Computed values

Formula	Symmetry	System	Functional	Remark	Result
Pt-Au-Mn compound Pt6AuMn	Fm-3m, No. 225	-	HSE06	not the ground state	min. optical phonon freq. at Γ (imag. as negative) 85.64 1/cm
iridium tin selenide IrSnSe4	C2/m, No. 12	-	r2SCAN+D3(BJ)	-	min. optical phonon freq. at Γ (imag. as negative) 64.74 1/cm
Ga3In3SSe5	Cm, No. 8	+1% biaxial strain in the (001) plane	rVV10	-	min. optical phonon freq. at Γ (imag. as negative) 42.10 1/cm
GeN8Si3Zn4	P1, No. 1	at 1.5 GPa	r²SCAN	-	min. optical phonon freq. at Γ (imag. as negative) 141.6 1/cm; orientationally averaged electronic relative permittivity εr,∞ 4.929; directionally averaged long-wavelength refractive index 2.220